Calculated properties

PBEsol+DMFT run on Cr2TiO4 (space group Fddd), neutral Cr vacancy, 28-atom cell finished: largest long-lived d-shell local moment in the paramagnetic state = 3.867 μB, maximum equal-time d-shell moment = 3.932 μB
DFT-HSE06 run on AsGeSbZn (space group I212121, orthorhombic) finished: mixing energy relative to ZnGeAs2 and ZnGeSb2 in the I-42d structure = 31.50 meV atom⁻¹
DFT-r2SCAN run on L12 FeNi3 (space group Pm-3m, cubic), Fe-site Al, substituted fraction x = 1/8 finished: lattice parameter a = 3.515 Å, average bond length at the dopant site (12 nearest neighbors) = 2.503 Å, ΔV_atom/V_atom = 0.105 %
vdW-DF3-opt2 run on Zr2MoCu, (110) film, about 7 Å thick, with Au for the outermost Cu finished: density of electronic states g(E) within roughly 0.2 eV on either side of the Fermi level = 1.074 states/eV per atom
DFT-PBEsol run on As8HgMg2Si4Zn (space group Pm, monoclinic) finished: Hill shear modulus = 22.26 GPa, isotropic Young's modulus in the Voigt–Reuss–Hill (VRH) scheme = 59.34 GPa, highest Γ-point phonon frequency of the simulation cell = 443.6 cm^-1, mixing energy relative to MgHgSi2As4 and MgZnSi2As4 in the Ama2 structure = 1.386 meV atom⁻¹, VRH Poisson's ratio = 0.333, polycrystalline longitudinal sound velocity = 4.403 km s⁻¹
DFT-PBEsol run on Pd7Pt5 (space group Cm, monoclinic), neutral Pd vacancy (site 2 of 7), supercell size: 36 atoms finished: density of electronic states g(E) within roughly 0.4 eV on either side of the Fermi level = 1.559 states/eV per atom
DFT-PBEsol run on Br6CaNa2Sn (space group R3, rhombohedral), Na-site Hg (site 2 of 2), substituted fraction x = 1/6 (remark: doubtful: two programs disagree under PBEsol) finished: highest spin moment of any atom = 0.363 μB
DFT-HSE06 run on (1 1 0) ordered Hf0.5Zr0.375Ti0.125 surface (space group Pmn21, orthorhombic), t_film = 10.6 Å finished: computed energy band gap = 0.0 eV
DFT-r2SCAN run on TiAl3-type InPd3, In-site vanadium, substituted fraction x = 1/8 finished: density of electronic states g(E) within roughly 0.4 eV on either side of the Fermi level = 0.562 states/eV per atom, spin polarization near the Fermi level = 11.51 %, highest spin moment of any atom = 1.937 μB
BEEF-vdW run on (10-10) Ga3Rh2RuSc3 surface (space group P-62m, hexagonal), t_film = 12.6 Å (remark: doubtful: it includes the strain energy of another functional's geometry) finished: surface energy per unit area = 1.6 J/m^2
DFT-r2SCAN run on Au4AgZn2Al (space group R-3m), neutral Al-on-Ag antisite, 32-atom cell finished: density of electronic states g(E) within roughly 0.4 eV on either side of the Fermi level = 0.248 states/eV per atom
DFT-HSE06 run on Fe8GaSc3 (space group Cm, monoclinic), Fe-site Pt (site 1 of 4), substituted fraction x = 1/24 (remark: doubtful: it includes the strain energy of another functional's geometry) finished: energy of substitution = -2.3 eV
DFT-r2SCAN run on BCuS2 (space group I-42d, tetragonal), B-site Ga, substituted fraction x = 1/10 finished: lattice parameter a = 5.016 Å, lattice parameter c = 9.211 Å, average bond length at the dopant site (4 nearest neighbors) = 2.241 Å, ΔV_atom/V_atom = 3.036 %
r2SCAN+rVV10 run on GeI6Mn2, neutral Mn vacancy in a sheet, pure-element reservoirs, 36-atom supercell (remark: not the ground state; doubtful: it includes the strain energy of another functional's geometry) finished: energy of formation = 3.2 eV
MACE-MPA-0 (machine-learned potential) run on Pt5Ag4 (space group I4/mmm) finished: formation energy per atom = 0.0 eV per atom
SOGGA run on ordered W0.5Mo0.5Pt (space group P4/mmm, tetragonal), neutral Mo vacancy, pure-element reservoirs, 32-atom supercell (remark: doubtful: it includes the strain energy of another functional's geometry) finished: energy of formation = 2.2 eV